Computed values

Task: estimate the r2SCAN result for diamond (Fd-3m) with Sb_C defects at a concentration of 2.8×10²¹ cm⁻³ (site fraction 1.56%) (regularly spaced neutral dopants, constrained to the pristine r2SCAN cell, no SO coupling) (remark: not checked against measurements).
Answer: shift on doping of the lowest level into which the conduction band edge splits -0.320 eV, spectral weight of the lowest level into which the conduction band edge splits 47 %, shift on doping of the second-lowest level into which the conduction band edge splits -0.067 eV and spectral weight of the second-lowest level into which the conduction band edge splits 48 %

Q: What does PBEsol on HSE06 geometries give for the point defect Ir(Al) in sapphire (Al2O3) (charge -3, spin 1/2, about C1 symmetry, nucleus: O with 4 Al at 1.84 to 2.02 Å, 2.76 Å from the atom with the most spin) (remark: this charge is never the stable one)?
A: The isotropic ¹⁷O hyperfine coupling a is -76.6 MHz, the axial ¹⁷O hyperfine coupling b (A∥ = a + 2b) is -9.54 MHz, the quadrupole coupling eQVzz/h of ¹⁷O is 2.11 MHz and the net spin on the atom (in its Voronoi cell) is 0.083 electrons.

Task: estimate the r2SCAN on r2SCAN+rVV10 geometries result for a Ga atom (bonded to O and 2 C, and to O of the surface) of intact adsorbed GaMe2(OiPr) on SiO2(101) (α-cristobalite, single SiOH: 4.9 nm⁻²) (adsorbate coverage of 0.61 per nm²).
Answer: Bader charge of Ga (ground state) 1.46 e, Bader charge of Ga (with the core hole, counting its charge) 1.77 e and adsorbate's gain of Bader electrons with the core hole (which overstates the charge transfer) 0.12

Task: estimate the HISS result for the point defect As(Ga) in beta-Ga2O3 (Ga sublattice position coordinated by 4 O atoms, mean separation 1.84 Å, total spin magnetization 0 μB (charge state +2), 1 μB (charge state +1)) (remark: one charge is never the lowest (negative U)).
Answer: mass-weighted displacement ΔQ between the charge states (+2/+1) 3.16 amu^½ Å and largest displacement of an atom between the charge states (+2/+1) 0.35 Å

Q: What does PBEsol (partly with r2SCAN force constants) + T-matrix and Boltzmann transport give for the point defect Rh(Si) in beta-Si3N4 (q = +1, defect density 1×10²⁰ cm⁻³, without phonon-carrier scattering, orientational average) (remark: the same calculation in r2SCAN missed its lab check on dopants that give free carriers; the defect's scattering is probably a little low; may not be converged in the phonon mesh; this method makes the pure crystal's conductivity far too high)?
A: The added thermal resistivity at 300 K is 13 m K/kW.

Task: estimate the optB88-vdW//rev-vdW-DF2 result for Al(N(CH3)2)2(acac) adsorbed on Al-terminated Ni2Al3(10-11) (acac: acetylacetonate) (remark: the same calculation in rev-vdW-DF2 missed its lab check).
Answer: adsorption energy (negative if bound) -3.73 eV and formation energy (against Al(s), CH4(g), H2O(g), NH3(g) and H2(g)) 2.60 eV

Q: What does HSE06 give for a substitutional vanadium impurity at the silicon site paired with an interstitial fluorine atom in 4H-SiC (4H polytype, charge -2, spin 1, on the hexagonal site of Si, about Cs symmetry, nucleus: Si with 1 F at 1.86 Å and 4 C at 1.88 to 1.95 Å, 3.08 Å from the atom with the most spin, mean of 2 alike) (remark: the isotropic part lacks core polarization)?
A: The principal ²⁹Si hyperfine value (smallest in size) is -14.6 MHz, the principal ²⁹Si hyperfine value (middle in size) is -14.9 MHz and the principal ²⁹Si hyperfine value (largest in size) is -18.1 MHz.

Task: estimate the r2SCAN ΔSCF result for a Zn atom (neighbours O at 1.95, 1.98 and 2.05 Å; H at 1.57 Å; nearest metal Zn at 2.63 Å; 1.57 Å from the defect) at an O vacancy with one H 2.2 Å away (charge -1; as H on metal; the missing O was bonded to 4 Zn; the metals nearest to the vacant site are Zn at 1.6 Å, Zn at 1.6 Å, Zn at 1.9 Å, Zn at 2.3 Å and Zn at 3.4 Å) in amorphous oxide of In and Zn in the atomic ratio 1:5 (remark: not checked against measurements; a learned potential made the glass; it may ionize in a larger cell; metals trap two of the electrons, and in HSE06 such forms are almost never as stable as charge +1; without the cell's charged background, about 0.2 eV higher per unit of positive charge).
Answer: core-level Zn 2p binding-energy shift (relative to its element's mean in the defect-free film) 0.03 eV

Q: What does HSE06 on r2SCAN+rVV10 geometries give for rock salt AlN with Be on 16.7% of the cation sites and Sn on 16.7% of the cation sites (stress-free, one quasi-random Al32Be8Sn8N48 cell) (remark: this method missed its lab check)?
A: The calculated band gap (counting any defect levels) is 4.17 eV.

Q: What does ωB97M-V//ωB97X-D3(BJ) give for the gas-phase dissociation La(NH2)(NEtMe)2⁻ → La(NH2)(NEtMe)⁻ + NEtMe (remark: not checked against measurements)?
A: The dissociation energy at 0 K is 3.10 eV.

Q: What does PBEsol ΔSCF on r2SCAN geometries give for the point defect O(Sb) in cubic GaSb (charge +1, atom: Ga with 1 O at 2.02 Å and 3 Sb at 2.67 to 2.75 Å, 2.0 Å from the defect) (remark: such values missed their lab check, which had only other elements; one k-point can split like atoms by about 0.3 eV; less sure, as charge may have moved towards the hole)?
A: The core-level Ga 2p binding-energy shift (relative to the perfect crystal) is 0.50 eV.

Task: estimate the DD-r2SCAN result for the point defect W(C) in diamond (C) (total magnetic moment 1 μB for q = +1 and 2 μB for q = 0) (remark: such values missed their lab check).
Answer: relaxation energy (charge +1, from the geometry of charge 0) 0.07 eV, Huang Rhys factor (charge +1, from the geometry of charge 0) 0.93, effective phonon energy (charge +1, along the +1/0 configuration coordinate) 71 meV, relaxation energy (charge 0, from the geometry of charge +1) 0.08 eV, Huang Rhys factor (charge 0, from the geometry of charge +1) 1.0 and effective phonon energy (charge 0, along the +1/0 configuration coordinate) 80 meV

Task: estimate the r2SCAN result for an O atom (bonded to 1 In and 2 Ga; 3.26 Å from the defect) at an O vacancy holding one H (charge +1; as H on metal; the missing O was bonded to 3 Ga; nearest metals Ga at 1.8 Å, Ga at 1.8 Å, Ga at 3.3 Å, Ga at 3.4 Å and Ga at 3.4 Å) in amorphous indium gallium zinc oxide with an atomic ratio of In:Ga:Zn = 1:3:2 (remark: such values missed their lab check; a learned potential made the glass).
Answer: quadrupole coupling C_Q of ¹⁷O 5.51 MHz and field-gradient asymmetry η 0.68

Q: What does r2SCAN+rVV10//rev-vdW-DF2 give for SiH3CH3* dissociation to SiH2CH3* and H* on the Co/Si-terminated CoSi(100) surface with 13.7 preadsorbed Si atoms per nm² (1.17 nm² surface supercell) (remark: the same calculation in rev-vdW-DF2 missed its lab check on clean surfaces' barriers; the slab's lower magnetic state isn't used)?
A: The activation barrier from the adsorbed reactant is 0.59 eV, the reverse activation barrier from the separately adsorbed products is 1.67 eV and the energy of the transition state relative to the gas-phase reactant is 0.27 eV.

Task: estimate the optB88-vdW//rev-vdW-DF2 result for SiH4 adsorbed on Si-terminated CoSi2(111) precovered with 1.3 iPr-amd per nm² (1.49 nm² cell, iPr-amd: N,N'-diisopropylacetamidinate) (remark: the same calculation in rev-vdW-DF2 missed its lab check on clean surfaces; the clean surface's cell may differ in width).
Answer: change in adsorption energy from the clean surface (positive if weaker) -0.07 eV

Q: What does r2SCAN + Boltzmann transport with a constant mean free path give for TaS3 (space group C2/m) (r2SCAN structure, axes b < c < a) (remark: this method missed its lab check; without dispersion, so weakly bound layers or chains may lie too far apart; the mean Hall coefficient's sign depends on the scattering that is assumed; may not be converged; the bands' parts of the mean Hall coefficient nearly cancel, so unequal scattering could change even its sign; so anisotropic that a polycrystal's value can lie far from the mean; numerically unsure, as it hardly conducts in one direction)?
A: The ordinary weak-field Hall coefficient at 295 K (negative if electron-like) (averaged over directions) is 3.36 ×10⁻¹⁰ m³/C.

Q: What does HSE06 ΔSCF on r2SCAN geometries give for a Zn atom (neighbours O at 1.93, 2.08 and 2.09 Å; H at 1.63 and 2.19 Å; nearest metal Zn at 2.72 Å; 1.63 Å from the defect) at an O vacancy holding two H (charge 0; as two H on metals; the missing O was bonded to 4 Zn; nearest metals Zn at 2.0 Å, Zn at 2.1 Å, Zn at 2.4 Å, Zn at 2.8 Å and Zn at 2.9 Å) in amorphous oxide of Ga and Zn in the atomic ratio 1:5 (remark: not checked against measurements; a learned potential made the glass; includes a lasting rearrangement of the glass)?
A: The core-level Zn 2p binding-energy shift (relative to its element's mean in the defect-free film) is 0.63 eV.

Q: What does r2SCAN+rVV10 give for a shorted metal-insulator-metal capacitor with NiAl(110) electrodes and a wurtzite AlN(0001) dielectric (8 cation planes thick, CsCl-type NiAl strained to fit the film, abrupt single-domain model, polarized from bottom to top, with one N moved from the film's outermost layer into the electrode at the top interface, one per 42 Å², neutral cell, planes counted from the interface that the polarization points away from) (remark: not checked against measurements; the electrode is strained by up to 6.0%)?
A: The out-of-plane polar cation-anion offset in cation plane 7 is 0.59 Å.

Q: What does r2SCAN+rVV10 give for the reaction Zn(C2H5)2(g) + NH2* → NH(ZnC2H5)* + C2H6(g) (exchange with a surface group; the two bonds swap partners) at a surface Al atom on AlN(10-10) slab, otherwise clean (H on an adjacent N atom, 1.23 nm² surface cell) (remark: the saddle covers only a later part of the step)?
A: The zero-point correction to the activation barrier (from the start of the path) is -0.12 eV and the zero-point correction to the transition-state energy (relative to the separated reactants) is -0.06 eV.

Q: What does DD-RSH-CAM give for the point defect Cu(Al) in yttrium aluminum garnet (Y3Al5O12) (Wyckoff 16a site, 6-fold coordinated by O, mean neighbour distance 1.92 Å)?
A: The distance from the Cu atom to its nearest neighbour, O (charge +2) is 1.88 Å, the displacement of the Cu atom from the lattice site (charge +2) is 0.16 Å, the distance from the Cu atom to its nearest neighbour, O (charge +1) is 1.90 Å, the displacement of the Cu atom from the lattice site (charge +1) is 0.09 Å, the distance from the Cu atom to its nearest neighbour, O (charge 0) is 1.97 Å and the displacement of the Cu atom from the lattice site (charge 0) is 0.00 Å.

Task: estimate the r2SCAN with HSE06 band edges result for Ta on Ga's site in GaAl3P4 (space group P-43m) (an ordered alloy, in the growth that favours it most, with chemical potentials relative to the elements of -1 eV for Ta and 0 eV for Ga) (remark: not checked against measurements).
Answer: formation energy with Fermi level at valence band top (charge +2) 1.24 eV, formation energy with Fermi level at valence band top (charge +1) 1.93 eV, formation energy with Fermi level at valence band top (charge 0) 3.21 eV, formation energy with Fermi level at valence band top (charge -1) 5.68 eV, formation energy with Fermi level at valence band top (charge -2) 8.60 eV and formation energy with Fermi level in mid gap 3.09 eV

Task: estimate the PBE0-D3(BJ)/SMD//B3LYP-D4 result for SiF3–OSi(OH)3 + H2O (aqueous Si–O cleavage, SiO2 cluster model) (neat H₂O, associative path, 4 added explicit H₂O) (remark: this method missed its lab check; the vibrations don't confirm a saddle).
Answer: Gibbs energy of the first transition state relative to the separated reactants (Si-O forms, 25 °C) 24.0 kJ/mol

Task: estimate the r2SCAN result for polar orthorhombic (Pca21) HfO2 with Gd on 12.5% of the cation sites and compensating vacancies on 3.12% of the O sites ((111) film at 0% biaxial strain, one quasi-random Hf28Gd4O62 cell, uniform polarization reversal with oxygen crossing the cation planes, through Pbcm) (remark: not checked against measurements).
Answer: switching barrier 189.7 meV per formula unit, energy of the reversed state relative to the start, with the dopants left in place 26.8 meV per formula unit and spontaneous polarization (half the charge switched along c) 70.0 μC/cm²

Q: What does PBE0-D3(BJ)/SMD//B3LYP-D4 with no outer waters give for the aqueous conversion of [Sb(H2PO4)2(OH)(H2O)] (seesaw, singlet, ligand bound by 2 phosphoryl O, protonated at phosphoryl O ×4) to [Sb(HPO4)(H2PO4)(H2O)2] (seesaw, singlet, ligand bound by 2 phosphoryl O, protonated at phosphoryl O ×3) (balanced by liquid water; ligand, in any protonation state: phosphate) (remark: not checked against measurements)?
A: The standard Gibbs energy change at 25 °C is 4.8 kJ/mol.